DFT results

PBEsol gives tetragonal hafnium tantalum carbide HfTaC2 (P4/mmm) a cell volume per atom of 11.5 A^3/atom.